formula	space group	case	functional	remark	result
AlFeO₃	R3c	-	MACE-MPA-0 (machine-learned potential)	not the ground state	lowest optical phonon at the zone centre (negative if imaginary) 179.8 cm⁻¹
Mg₂Zn₃O₅	Imm2	(001)-plane biaxial strain: +1%	MACE-MPA-0 (machine-learned potential)	-	volume 12.4 Å³ per atom